Computed values

At the HISS level, As substituting for S (site 2 of 10) in Hf2Zr2VS10 [P3m1] (1 in 30) (remark: doubtful: the moment doesn't fit the electron count, so bands are partly filled on this k-mesh) shows a calculated widest gap in the density of states around EF of 0.650 eV, a calculated energy separation between the highest filled and lowest empty states of 0.000 eV, a total spin moment ms of the cell of 3 Bohr magnetons and a largest single-site spin moment (m_max) of 1.900 Bohr magnetons. At the HISS level, a (100) slab of Ga3Al2P5 [Imm2, orthorhombic] (film thickness 3.9 Å) shows a calculated minimum direct energy gap of 3.093 eV. At the PBEsol level, Ru5NiIr5Co [Imm2, orthorhombic] shows a volume per atom of 13.2 A^3/atom. According to PET-OMat-S (machine-learned potential), a neutral vacant Hf site (Va_{Hf}) in HfZr3N2 [P-3m1, trigonal] (36-atom supercell, elemental reference states) has a defect formation enthalpy ΔHf of 3.17 eV. According to optB88-vdW, a neutral Mg-on-Zn antisite (Mg_{Zn}) in Mg2Cd2ZnTe5 [Cm, monoclinic] (supercell of 40 atoms) has a calculated widest gap in the density of states around EF of 1.279 eV and a calculated energy separation between the highest filled and lowest empty states of 1.279 eV. At the vdW-DF level, Nb replacing Ge (Nb_{Ge}) in tetragonal germanium dioxide (1 of 16 replaced) shows a total spin moment ms of the cell of 0.926 Bohr magnetons and a largest single-site spin moment (m_max) of 0.677 Bohr magnetons. According to r²SCAN, SrCoO6At [P312] has a volume per atom of 13.9 A^3/atom. According to PBEsol, a (10-10) slab of In3Sb2 [P-3m1, trigonal] (film thickness 12.7 Å) has a surface formation energy of 0.52 J m⁻². At the PBEsol level, a neutral Si vacancy in TaNbSi2P2 [P4mm] (24-atom cell, from the pure elements) shows a defect formation enthalpy ΔHf of 1.83 eV. According to r2SCAN+rVV10, Se replacing Te (Se_{Te}) (site 2 of 7) in MgCd3Hg3Te7 [Cm, monoclinic] (1 of 21 replaced) has a calculated widest gap in the density of states around EF of 0.264 eV and a calculated energy separation between the highest filled and lowest empty states of 0.264 eV. According to HSE12, the (101) surface of Al8Si [I4/mmm] (10.8 Å film) (remark: doubtful: it includes the strain energy of another functional's geometry) has a surface formation energy of 1.04 J m⁻². At the PBEsol level, a neutral vacant Pu site (Va_{Pu}) in cubic Laves phase PuPt2 (24-atom simulation cell, Pt-rich chemical potentials) shows a defect formation enthalpy ΔHf of 0.24 eV. At the r²SCAN level, Tl replacing Al (Tl_{Al}) in TiSi2-type RuAl2 (3.12% Tl-doped) shows a lattice parameter a of 4.730 angstrom, a lattice constant b of 8.022 angstrom, a lattice parameter c of 8.814 angstrom, an average bond length at the dopant site (10 nearest neighbors) of 2.739 angstrom and a relative change in mean atomic volume of 1.394 %. At the HSE06 level, a (100) slab of CsRb2MgBr5 [Immm, orthorhombic] (film thickness 5.2 Å) shows a surface formation energy of 0.12 J m⁻². At the r²SCAN level, a (001) slab of TiTa5 [P21/m, monoclinic] (film thickness 16.0 Å) shows a calculated VBM–CBM gap of 0.00 eV. According to vdW-DF-cx, a (010) film of gallium (thickness t ≈ 12 Å) (remark: doubtful) has a D(E) averaged from about 0.2 eV below to about 0.2 eV above EF of 0.407 states/eV per atom. At the optB88-vdW level, a (010) slab of CsHgFCl2 [P21/m, monoclinic] (film thickness 6.7 Å) (remark: doubtful: the cells may differ in a second way, such as a distortion that only some of them made, so their differences needn't come from the stated change) shows a VBM depth below vacuum of 6.34 eV. According to r²SCAN, a neutral vacant As site (Va_{As}) (site 1 of 6) in AlBAs2 [P1, triclinic] (supercell of 24 atoms) has a mean outward relaxation of the nearest neighbours around the defect of -0.058 angstrom and a max. displacement of host atoms of 0.587 angstrom. According to rev-vdW-DF2, the (11-20) surface of Pd2AgCuIn [R3m] (4.3 Å film) has a work function Φ of 4.64 eV. According to LDA, a sheet of Bi2S2Te [R-3m, rhombohedral] (3 layers thick) has a calculated minimum direct energy gap of 1.164 eV. At the HSE06 level, a (100) slab of Rb2PdSSe [Cmc21, orthorhombic] (film thickness 7.4 Å) shows an average nearest-neighbor distance ⟨dNN⟩ of 2.682 angstrom, an extent of the slab's atomic coordinates along the surface normal of 6.514 angstrom and a closest atom–atom distance of 2.232 angstrom. According to PBEsol, BaMgSeSO8 [R3] has an ε∞ (isotropic average) of 2.981, a polarization-averaged long-wavelength refractive index of 1.727 and a birefringence Δn (ne − no) of -0.054. According to PBEsol+DMFT, CoPTe [Pmn21, orthorhombic] has a largest screened d-shell local moment in the paramagnetic phase of 0.049 Bohr magnetons and a maximum equal-time d-shell moment of 1.323 Bohr magnetons. According to PET-OMat-S (machine-learned potential), Be replacing Mg (Be_{Mg}) in chalcopyrite magnesium silicon phosphide (1 of 10 replaced) has a substitutional energy of 0.77 eV.